Simulation summary

With r2SCAN+rVV10, we obtain for H2 adsorbed on a full inhibitor layer of methanesulfonic acid (bound by MeSO3H → CH3SO3* + ½ H2; 5.6 per nm²) on bare TiN(100) (1.78 nm² cell) (remark: this method missed its lab check on layers' densities and losses) a non-dissociative adsorption energy (negative if bound) of -0.05 eV.
Calculations on the reaction [C6H5N]H* + Hf(NMe2)4 → [C6H5N]Hf(NMe2)3* + HNMe2 (Hf(NMe2)4 = tetrakis(dimethylamido)hafnium) at a full inhibitor layer of aniline (bound by aniline → C6H6N* + ½ H2; 3.9 per nm²), less one molecule per cell, on bare Cu(100) (1.01 nm² cell, gas at 10 Pa) with transition-state theory on optB88-vdW//r2SCAN+rVV10 (remark: not checked against measurements; with estimated vibrations) yield a log10 of net reaction events per site per second at 150 °C, disregarding competing reactions of -6.0, a log10 of net reaction events per site per second at 250 °C, disregarding competing reactions of -5.8 and a log10 of net reaction events per site per second at 350 °C, disregarding competing reactions of -5.7.
Calculations on the reaction Hf(NMe2)4 → C8H23HfN4* + H* (by C-H scission; Hf(NMe2)4 = tetrakis(dimethylamido)hafnium) at a full inhibitor layer of aniline (bound by aniline → aniline*; 1.3 per nm²) on bare Ir(111) (1.59 nm² cell) with r2SCAN+rVV10 (remark: an unconfirmed saddle) yield a TS bond length of the reacting C–H pair of 1.54 Å, a TS bond length of the reacting H–Ir pair of 1.62 Å and a TS bond length of the reacting C–Ir pair of 2.39 Å.
Calculations on (cyclopentadienyl)tris(dimethylamido)zirconium adsorbed on a full inhibitor layer of butanethiol (bound by BuSH → C4H9S* + ½ H2; 6.1 per nm²) on W (110), bare (1.48 nm² cell, gas at 10 Pa) with transition-state theory on optB88-vdW//r2SCAN+rVV10 (remark: not checked against measurements; with estimated vibrations) yield a base-10 logarithm of the equilibrium fractional coverage of the intact adsorbate at 250 °C, without reactions of -9.3.
With transition-state theory on r2SCAN+rVV10, we obtain for bis(ethylbenzene)molybdenum adsorbed on amorphous HfO2 with 6.7 OH per nm² (1.19 nm² cell, gas at 10 Pa) (remark: not checked against measurements; crowded by its periodic images; one patch of a glass that a learned potential made) a base-10 logarithm of the equilibrium fractional coverage of the intact adsorbate at 250 °C, without reactions of -1.4.
With transition-state theory on optB88-vdW//r2SCAN+rVV10, we obtain for RuO4 adsorbed on a full inhibitor layer of diethyl sulfide (bound by Et2S → C2H5S* + C2H5*; 2.5 per nm²), less one molecule per cell, on Ru (0001), bare (1.57 nm² cell) (remark: not checked against measurements; a structure isn't fully relaxed; with estimated vibrations) a molecular desorption activation energy from the local Arrhenius slope at 250 °C of 4.22 eV, a 150 °C rate constant for desorption as the intact molecule, as log10(k/s⁻¹) of -32.6, a 250 °C rate constant for desorption as the intact molecule, as log10(k/s⁻¹) of -23.0 and a 350 °C rate constant for desorption as the intact molecule, as log10(k/s⁻¹) of -16.5.
With r2SCAN+rVV10, we obtain for the reaction N-H* + Ru(tmm)(CO)3 → N-Ru(CO)3(tmm·H)* (Ru(tmm)(CO)3 = tricarbonyl(trimethylenemethane)ruthenium) at a full inhibitor layer of phenol (bound by phenol → C6H5O* + H*; 1.7 per nm²) on amorphous Si3N4 with surface densities of 4.3 NH2 and 4.3 NH per nm² (1.16 nm² cell) (remark: not checked against measurements; its edge-sharing tetrahedra may be unusually reactive; one patch of a glass that a learned potential made; the slab has a lower form) a reaction energy from the separated reactants to the adsorbed products of 0.25 eV.
With optB88-vdW//r2SCAN+rVV10, we obtain for the reaction O-[C8H11O2Si]* + MoCl5 → O-MoCl4* + [C8H11O2Si]Cl at a full inhibitor layer of trimethoxy(phenyl)silane (bound by SiPh(OMe)3 + H* → SiC8H11O2* + CH4O; 1.8 per nm²), less one molecule per cell, on a-Al2O3 slab with 7.2 surface OH per nm² (1.11 nm² cell) (remark: not checked against measurements; an unconfirmed saddle; one patch of a glass that a learned potential made; the slab has a lower form) a ΔE‡ relative to the separated reactants of -0.49 eV and an activation energy from the adsorbed state of 1.23 eV.